Computed values

La-Pd-Ag compound La3Pd4Ag4 (space group Immm), cell parameters taken from La3Pd4Zn4 by HSE => electronic density of states near the Fermi level (within about 0.4 eV) 0.398 states/eV per atom
barium gold zinc phosphide (Ba3Au2Zn2P4) (space group P-3m1), pressure: 8 GPa by v2-sregTM => electronic density of states near the Fermi level (within about 0.4 eV) 0.187 states/eV per atom
cobalt oxide (Co2O) (space group Pnnm), cell parameters taken from Co2N by GGA-PBEsol => electronic density of states near the Fermi level (within about 0.4 eV) 1.190 states/eV per atom, spin polarization ratio near the Fermi energy -52.19 %, maximum local spin moment 1.796 Bohr magnetons
PtSe2O6F2 (space group P-3) by LDA (VWN) => electronic density of states near the Fermi level (within about 0.4 eV) 0.397 states/eV per atom
CoNi7B4 (space group Amm2), +1% uniaxial strain along [001] by r²SCAN => electronic density of states near the Fermi level (within about 0.4 eV) 0.628 states/eV per atom, spin polarization ratio near the Fermi energy -10.43 %, maximum local spin moment 1.200 Bohr magnetons
ordered In1.25Ga0.75NAs (space group R3m) by DFT-LDA => electronic density of states near the Fermi level (within about 0.4 eV) 0.098 states/eV per atom
Mn-Ru-Zn-Ga compound MnRuZnGa (space group F-43m), all spins aligned parallel by r²SCAN => electronic density of states near the Fermi level (within about 0.4 eV) 0.387 states/eV per atom, spin polarization ratio near the Fermi energy -28.75 %, maximum local spin moment 3.512 Bohr magnetons
Ni2UB2C (space group I4/mmm), [110] axis strained uniaxially by +1.5% by BEEF-vdW => electronic density of states near the Fermi level (within about 0.4 eV) 0.957 states/eV per atom, maximum local spin moment 1.552 Bohr magnetons
Pt4NbS6Se4 (space group P3m1), [11-20] axis strained uniaxially by +1.6% by GGA-PBEsol => electronic density of states near the Fermi level (within about 0.4 eV) 0.239 states/eV per atom
Sn3MgC4N8 (space group R-3m), cell parameters taken from MgZn3C4N8 by LAK => electronic density of states near the Fermi level (within about 0.4 eV) 0.054 states/eV per atom
MnPt9Au2 (space group P4/mmm), +1.5% biaxial strain in the (100) plane by r²SCAN+SOC => electronic density of states near the Fermi level (within about 0.4 eV) 0.841 states/eV per atom, maximum local spin moment 4.009 Bohr magnetons, maximum magnitude of the site-projected orbital moment 0.017 Bohr magnetons
Ga3B5N6Sb2 (space group Pm), cell parameters taken from Al3B5N6Sb2 by HSE (remark: doubtful: a control may not isolate what it is meant to, or may not be quite as described) => electronic density of states near the Fermi level (within about 0.4 eV) 0.076 states/eV per atom
Ni-Au-Sn compound Ni9AuSn2 (space group P4/mmm) by PBEsol+SOC => electronic density of states near the Fermi level (within about 0.4 eV) 1.247 states/eV per atom, maximum local spin moment 0.336 Bohr magnetons, maximum magnitude of the site-projected orbital moment 0.025 Bohr magnetons
Ta-Pb compound Ta3Pb (space group I-42m), under biaxial strain of -4.5% in the (110) plane, other dimensions fixed by GGA-PBEsol => electronic density of states near the Fermi level (within about 0.4 eV) 0.647 states/eV per atom, strain energy 97.52 meV atom⁻¹, mean biaxial stress (tension positive) -18.94 GPa
Cr-Fe-Ni compound CrFe2Ni9 (space group P4/mmm) by GGA-PBEsol => electronic density of states near the Fermi level (within about 0.4 eV) 1.023 states/eV per atom, spin polarization ratio near the Fermi energy -12.06 %, arithmetic mean of the Voigt and Reuss shear moduli 113.3 GPa, aggregate Young's modulus Y (VRH) 291.5 GPa, elastic constant C11 322.8 GPa, elastic constant C12 179.4 GPa
Hf3Te2Se (space group C2/m), cell parameters taken from Ti3Te2Se by rev-vdW-DF2 => electronic density of states near the Fermi level (within about 0.4 eV) 0.524 states/eV per atom